Calculated properties

Q: What does r2SCAN+rVV10 give for monoclinic K$_{3}$Cu$_{3}$Ta$_{2}$S$_{8}$ (space group C2/c)?
A: The hole effective mass along b is 1.0 m_e, the hole eff. mass (8° from bc-plane normal) is 24 m_e and the hole eff. mass (8° from c) is 44 m_e.